Calculated properties

ring-C5 adsorbed on Ir(111), ring-C5: a ring of bare carbon atoms; rev-vdW-DF2; q_ads (Bader): -1.02 e; ΔΦ (after minus before adsorption) at one adsorbate per 1.03 nm²: -0.12 eV; highest unscaled harmonic adsorbate frequency ω_max: 1063 cm^-1
second intermediate in the aqueous cleavage of the Si-N bond of Si(OH)3-NHSiF3 (a cluster model of silicon nitride) by HF with H3O⁺, 3 further explicit waters, etchant at 1 mol/L, its parts already together, associative path; at this point: adduct; ωB97M-V/SMD//B3LYP-D4; Wiberg bond index of the Si–N bond to the leaving group: 0.70; IAO atomic charge at the Si centre: 1.90 e; IAO partial charge of the leaving nitrogen atom: -1.22 e; Wiberg bond index (WBI) for the new Si-F bond: 0.49
one Cr atom on unsupported monolayer h-BN with one missing N atom; HSE06+rVV10 on r2SCAN+rVV10 geometries (remark: the same calculation in r2SCAN+rVV10 missed its lab check); binding energy at the most stable site, relative to the free atom (positive = bound): 1.62 eV; transition-state energy relative to the isolated atom, for passage through the sheet: 1.09 eV; relative energy of the deepest site (zero: adatom on pristine sheet): -1.43 eV; transition-state energy of through-layer migration, adatom on the pristine layer as reference: 1.28 eV
low-density non-crystalline InGaZnO4 (mass density 4.75 g/cm³), O atom (bonded to 3 In and 1 Ga at 1.92 to 2.41 Å), undefected host, quenched structure no. 5; DFT (r2SCAN) (remark: such values missed their lab check; a learned potential made the glass); ¹⁷O quadrupole coupling constant (C_Q): -2.93 MHz; quadrupole asymmetry parameter η: 0.53
CH3C on Ni-terminated delta-Ni2Si(100), cell setting b < a < c, supercell area of 1.05 nm²; rev-vdW-DF2 (remark: lies above a mixture of thinner and denser layers in rev-vdW-DF2); work function at a coverage of 3.8 per nm²: 3.71 eV; average QTAIM (Bader) charge per adsorbate at 3.8 nm⁻²: -1.00 e; work function at a coverage of 6.7 per nm²: 3.82 eV; average QTAIM (Bader) charge per adsorbate at 6.7 nm⁻²: -0.87 e
the aqueous cleavage of the Ti-N bond of Ti(OH)3-NHTi(OH)3 (a cluster model of the oxidised surface of a nitride of Ti) by HCl, 3 further explicit waters, etchant at 1 mol/L, its parts already together, a path on which the metal first binds the new group; ωB97M-V/SMD//B3LYP-D4 (remark: this method missed its lab check; the metal has fewer neighbors than in many solids, so may react far more easily than its film; the metal may hold too few waters; ωB97M-V's barriers on metals are below measured ones; forms with a further bridge, which can be much lower, were left out); gas-phase electronic energy term in the Gibbs free energy barrier ΔG‡ at 25 °C: -16.4 kJ mol⁻¹; ΔΔG‡_solv (continuum model, 25 °C): 43.9 kJ mol⁻¹; contribution of the zero-point energy change to the free energy of activation at 25 °C: -13.1 kJ mol⁻¹; thermal enthalpy correction to ΔG‡ (excluding ZPE) at 25 °C: -0.6 kJ mol⁻¹; entropic contribution (−TΔS‡) to the Gibbs free energy of activation at 25 °C: 2.9 kJ mol⁻¹
SiO2 glass, reaction Si-O + H2O → Si-OH + H-O of one molecule with one Si-O bond, for one 1.63 Å Si–O bond chosen for its low-energy transition state, attacked Si coordinated by 4 O, leaving O by 2 Si, Si–O–Si angle 117°; transition-state theory on r2SCAN+rVV10 (remark: not checked against measurements; a learned potential made the glass; the attacked bond doesn't fully break; no tunnelling or back reaction); common logarithm of the preexponential factor A in s⁻¹ (T = 900 °C, zero-point contribution included): 11.5
α-PbO2-type TiO2 with 4 Ce for Ti in 8 formula units, one quasi-random cell, stress-free; DFT (LDA) (remark: the same calculation in r2SCAN+rVV10 missed its lab check; the rutile cell is partly reconstructed; the α-PbO2-type cell is probably only metastable; the α-PbO2-type cell is partly reconstructed; these methods wrongly put other TiO2 phases below rutile; the α-PbO2-type cell's phonons weren't tested); energy with the rutile phase taken as zero: -167.1 meV per formula unit
reaction SiCl* → Cl* + Si* on Si-terminated HfSi(210) (axes b < c < a); rev-vdW-DF2; transition-state Si–Cl bond length for the bond being broken: 2.59 Å; absolute value of the transition-state imaginary frequency, frozen slab: 36 cm^-1; q_ads(TS), net Bader charge: -0.78 e; zero-point vibrational energy correction to the forward reaction barrier: -0.02 eV
monoclinic hafnium(IV) oxide (space group P21/c), O_i-Si_Hf complex, charge 0, on the O site with 4 Hf at 2.14 to 2.25 Å, atom: O with 3 Hf at 2.03 to 2.07 Å and 1 O at 2.28 Å, 2.3 Å from the defect; PBEsol ΔSCF on r2SCAN geometries (remark: such values missed their lab check); O 1s BE shift referenced to the same crystallographic site in the pristine host: -0.70 eV; O 1s core-level shift with respect to the site-averaged pristine bulk value: -0.47 eV
c-elemental silicon, H_i-Al_Si complex, lowest-energy configuration for each charge state; hybrid DFT (HSE06); relaxation volume ΔV_rel of the 0 charge state: 12.2 Å3; min. slope of formation energy vs. (001) biaxial tensile strain across orientational variants of the defect, charge 0: -98 meV/%; biaxial strain coefficient of the defect formation energy ((001) plane, tensile positive), highest value over all orientations, charge state 0: -85 meV/%; strain derivative of the defect formation energy for uniaxial stress along [110] (tensile strain positive), charge state 0, minimum over defect orientations: -52 meV/%; strain derivative of the defect formation energy for uniaxial stress along [110] (tensile strain positive), charge state 0, maximum over defect orientations: -36 meV/%
interstitial H near the interface of SiO2 on the polar faces of 4H-SiC (model 3), 5.0 Å into the 4H-SiC from interface 1, the Si face, (0001), of 4H-SiC against SiO2, bonded to 1 C + 1 Si at charge +1, bonded to 4 Si at charge -1; hybrid DFT (HSE06) (remark: one site in one model; a metastable level; this method missed its lab check; includes rebonding); ε_vert(0 → +1) − E_VBM of 4H-SiC: -0.24 eV; ionic relaxation energy in charge state +1 after a vertical transition from charge state 0: 2.81 eV; ΔQ (+1/0): 2.9 amu^½ Å
alpha-aluminum(III) oxide, point defect N_i, charge state 0, C1 symmetry; HSE06 at r2SCAN's lattice; length of the defect's N-O bond: 1.308 Å
SiGe (F-43m) with Ga on 3.12% of the Ge sites (7.3×10²⁰ cm⁻³), ordered alloy, periodic array of neutral dopants, at the undoped r2SCAN lattice, no spin-orbit coupling; LAK on r2SCAN geometries (remark: not checked against measurements); host-core-aligned shift of the valence band maximum (VBM) with doping: 0.110 eV; unfolded spectral weight of the valence band maximum: 97 %; Ga character of the VBM: 3.7 %; shift of the conduction band minimum on doping, referenced to the host atomic cores: 0.058 eV; band-unfolding weight of the CBM state: 99 %; Ga contribution to the conduction band minimum: 0.9 %
the gas-phase dissociative electron attachment e⁻ + IrH2F → IrHF + H⁻; CCSD(T)//ωB97X-D3(BJ) (remark: not checked against measurements; a ground state's spin is unsure); thermodynamic threshold (T = 0 K): 2.48 eV
Rh3Te2 (space group Cmcm), r2SCAN structure, axes a < c < b; HSE06 + Boltzmann transport with a constant relaxation time (remark: the same calculation in r2SCAN missed its lab check on Hall coefficients for a constant mean free path; the mean Hall coefficient's sign depends on the scattering that is assumed; so anisotropic that a polycrystal's value can lie far from the mean); ordinary RH (B ∥ a, B → 0, 295 K): -4.45 ×10⁻¹⁰ m³/C; initial slope dρ_H/dB of the ordinary Hall resistivity for B ∥ b at 295 K (negative if electron-like): 2.54 ×10⁻¹⁰ m³/C; initial slope dρ_H/dB of the ordinary Hall resistivity at 295 K for B ∥ c (negative if electron-like): 1.24 ×10⁻¹⁰ m³/C; orientation-averaged normal Hall coefficient at 295 K (low field, negative for n-type conduction): -0.222 ×10⁻¹⁰ m³/C
gas-phase reaction CoCp(CO)2 + H2O → Co(OH)(CO)2 + CpH; PBE0-D3(BJ); magnitude of the imaginary frequency at the transition state: 804 cm^-1; length of the O-H bond being cleaved at the first-order saddle point: 1.369 Å; length of the Co-C bond being cleaved at the first-order saddle point: 3.149 Å; forming C-H bond length in the transition state: 1.258 Å; forming Co-O bond length in the transition state: 1.857 Å
gas-phase reaction MoCl5(CO) → MoCl5 + CO; PBE0-D3(BJ) (remark: this method missed its lab check); ΔH_diss(298 K) of the bond: 36.0 kJ mol⁻¹; entropy of reaction, ΔS_rxn (T = 298 K, P = 1 bar): 147 J/(mol K)
MoOBr3 adsorbed on the Si-terminated (10-11) surface of hexagonal MoSi2; r2SCAN+rVV10//rev-vdW-DF2 (remark: the same calculation in rev-vdW-DF2 missed its lab check; the surface itself rearranges; some starts fell apart, so it may be short-lived); chemisorption or physisorption energy (negative if bound): -3.63 eV; ΔEf [Mo(s), HBr(g), H2O(g), H2(g) reference]: -4.39 eV
TiCl4/γ-TiAl(110) (Al-terminated); RPBE//rev-vdW-DF2 (remark: the same calculation in rev-vdW-DF2 missed its lab check on binding energies); harmonic free energy of adsorption at 10 Pa and 200 °C: 0.08 eV; harmonic free energy of adsorption at 10 Pa and 300 °C: 0.34 eV; harmonic free energy of adsorption at 10 Pa and 400 °C: 0.61 eV
clean Mo(110) vs. amorphous SiO2 with 4.1 OH/nm², initial uptake of Mo(CO)6 after the inhibitor pivalic acid (100 Pa; a full layer wherever it stays), partial pressure of the precursor: 10 Pa; transition-state theory on optB88-vdW//r2SCAN+rVV10 (no better than guessing on published processes) (remark: r2SCAN+rVV10 missed its lab check on sticking probabilities; first steps on ideal surfaces, not a film's selectivity; one patch of a glass that a learned potential made; the limits are for a further step that takes 1 s or no time; the slab has a lower form; this approach missed its lab check on selectivity; uptake on Mo(110) is rough); minimum log10 ratio of the uptake rate on Mo(110) to that on SiO2 at 150 °C: -19.3; upper bound on log10 of the uptake-rate ratio, Mo(110) to SiO2, at 150 °C: -9.2
aqueous conversion of [VO2(C4H4O6)(H2O)]⁻ (trigonal bipyramidal, singlet, ligand bound by 1 alcohol O and 1 carboxyl O, protonated at alcohol O and carboxyl O) to [VO(C4H4O6)(OH)2]⁻ (trigonal bipyramidal, singlet, ligand bound by 1 alcohol O and 1 carboxyl O, protonated at alcohol O and carboxyl O), balanced by liquid water; ligand, in any protonation state: L-tartrate; ωB97M-V/SMD//B3LYP-D4 with 12 explicit outer waters and a learned potential's vibrations (remark: not checked against measurements; unsure by about 10 kJ/mol); standard Gibbs free energy change at 25 °C: 35.0 kJ mol⁻¹
gas-phase reaction InH2(NHMe) → InH2 + NHMe; PBE0-D3(BJ) (remark: not checked against measurements); ΔH_diss(298 K) of the bond: 278.2 kJ mol⁻¹; entropy of reaction, ΔS_rxn (T = 298 K, P = 1 bar): 161 J/(mol K)
surface reaction CH2C(O)NC(ads) + O(ads) → CHC(O)NC(ads) + OH(ads) on Ru(10-15); RPBE//rev-vdW-DF2 (remark: not checked against measurements); ΔrE for separately adsorbed species: 0.85 eV